Simulation summary

hexagonal La2O3 in P-3m1, vacancy of O, charge -2, spin 1, on the O site with 4 La at a mean 2.39 Å, about C3v symmetry, nucleus: La with 7 O at 2.37 to 2.77 Å, 6.02 Å from the atom with the most spin by HSE06 (remark: hardly checked against measurements for such a metal; the orbital term is left out, and may be large; the isotropic part lacks core polarization) -> principal ¹³⁹La hyperfine value (smallest in size) -54.8 MHz, principal ¹³⁹La hyperfine value (middle in size) -54.8 MHz, principal ¹³⁹La hyperfine value (largest in size) -71.7 MHz